First-principles data

DFT (r2SCAN) run on Ba2AuGe3 [Fmmm] finished: absorptive part of the interband relative permittivity at 3 eV = 12, absorptive part of the interband relative permittivity at 5 eV = 6.8